compound	space group	case	method	density of states N(E) averaged over approximately EF ± 0.2 eV [states/eV per atom]
ordered Zr0.25Ti0.75Si0.5Ge0.5	#6	(001)-plane biaxial strain: -1.5%, cell clamped out of plane	revPBE	0.372